Computed values

## tetragonal CuAg9 (space group P4/mmm), (101) surface plane, 11.3 Å thick film
BEEF-vdW results
remark: doubtful: it includes the strain energy of another functional's geometry
surface energy: 0.93 J/m²

## AlNbC2 (space group R-3m), (11-20) surface, 7.8 Å film
mBEEF results
remark: doubtful: it includes the strain energy of another functional's geometry
surface energy: 2.77 J/m²

## W3Mo2Ge2Si8 (space group C2/m), (110) surface, 7.8 Å film
PBEsol results
surface energy: 2.58 J/m²

## double perovskite NbAlSr2O6, substitutional Ga on the Al site (Ga_Al), sublattice concentration 1/4
DD-RSH-CAM results
theoretical widest gap near the Fermi level: 5.930 eV
theoretical gap between filled and empty levels: 5.930 eV